1. bare NiSi(010), in the setting Pnma, whose b is the shortest axis, surface Ni atom (bonded to 5 Si, and to I of the adsorbate; level with the adsorbate-free surface's top heavy atom) beside reacted SiH2I2 (split into SiH2 (on Ni and Si), I (on Ni) and I (on Si)), coverage 0.89 per nm²: r2SCAN on r2SCAN+rVV10 geometries (remark: the thin slab distorts; the surface is metastable, as it has a lower form; other products may be lower) Bader charge on Ni in the ground state -0.17 e, Bader charge on core-ionised Ni, counting the hole's positive charge 0.15 e